Simulation summary

compound  case  method  remark  result
an extra Hf atom in amorphous Ru80P20  relaxed from the largest voids, mean over sites  r2SCAN  not checked against measurements; a learned potential made the glass  insertion energy relative to bulk Hf -0.95 eV
amorphous In-Ga-Zn oxide (In:Ga:Zn = 1:4:1)  O atom (bonded to 1 In and 2 Ga; 2.71 Å from the defect) at an O vacancy holding one H (charge -1; as H on metal; the missing O was bonded to 3 Ga; nearest metals Ga at 1.6 Å, Ga at 1.7 Å, Ga at 2.1 Å, Ga at 3.4 Å and Ga at 3.5 Å)  r2SCAN  not checked against measurements; a learned potential made the glass; metals trap two of the electrons, and in HSE06 such forms are almost never as stable as charge +1; without the cell's charged background, about 0.2 eV higher per unit of positive charge; with the core hole its sign may differ  initial-state O 1s core-level binding energy shift relative to the O average in the defect-free film 0.27 eV; defect-induced initial-state shift in the O 1s binding energy of the same atom 0.03 eV
amorphous indium gallium zinc oxide with an atomic ratio of In:Ga:Zn = 1:2:1  O atom (bonded to 3 Ga at 1.83 to 2.03 Å), defect-free, quenched sample 8  LAK on r2SCAN geometries  such values missed their lab check; a learned potential made the glass  ¹⁷O QCC (C_Q) 5.50 MHz
amorphous GeSe  reaction Ge-Ge + H2 → Ge-H + H-Ge of one molecule with one Ge-Ge bond, at one 2.52 Å bond picked as typical, with the attacked Ge bonded to 4 Ge, and the leaving Ge to 2 Se and 2 Ge at angles of 85°, 114° and 120° to the bond  r2SCAN+rVV10  this method missed its lab check on reaction energies; a learned potential made the glass; other bonds change too  reaction free energy ΔG (T = 25 °C, p = 1 bar for each gas) 1.30 eV; reaction free energy ΔG (T = 400 °C, p = 1 bar for each gas) 1.78 eV; reaction free energy ΔG (T = 900 °C, p = 1 bar for each gas) 2.40 eV
amorphous Ga-Zn-O with Ga:Zn = 5:1  O atom (bonded to 3 Ga at 1.91 to 2.07 Å), defect-free, quenched sample 6  LAK on r2SCAN geometries  such values missed their lab check; a learned potential made the glass  ¹⁷O QCC (C_Q) 4.44 MHz
α-cristobalite SiO2(101) with 4.9 single silanols per nm²  band of the O-H stretch of weakly hydrogen-bonded OH bonded to Si (the higher in wavenumber of 2 such; 2 modes per cell) at the reacting site before the step O-H* + BCl3 → O-BCl2* + HCl, 1.6 nm² cell  rev-vdW-DF2  not checked against measurements  infrared intensity per cell for polarization perpendicular to the surface 6.0 km/mol
hexagonal GeO2  nearest-neighbor Al_Ge–F_O pair, charge +1, spin 1/2, about C1 symmetry, nucleus: Ge with 4 O at 1.73 to 1.74 Å, 3.54 Å from the atom with the most spin  DD-PBE0 on HSE06 geometries  HSE06, which gave the structure, may spread the hole too far; the isotropic part lacks core polarization  isotropic hyperfine coupling A_iso of the ⁷³Ge nucleus 0.89 MHz; uniaxial part (A∥ − A_iso)/2 of the Ge-73 hyperfine tensor -0.06 MHz
reaction Cu(hfac)(vtms)(g) + 7 (CH3)2NNH2(g) → Cu(s) + vtms(g) + 7 CH3NCH2(g) + 3 HCN(g) + 2 CO(g) + 13/2 H2(g) + 2 N2(g) + 6 HF(g)  hfac: hexafluoroacetylacetonate, vtms: vinyltrimethylsilane, SiC5H12  optB88-vdW//rev-vdW-DF2  this method missed its lab check, putting depositions too far uphill  electronic energy change of the reaction, ΔE 5.88 eV; Gibbs free energy change at 200 °C for gaseous reactants and products each at 1 bar -10.84 eV; Gibbs free energy change at 300 °C for gaseous reactants and products each at 1 bar -13.75 eV; Gibbs free energy change at 400 °C for gaseous reactants and products each at 1 bar -16.70 eV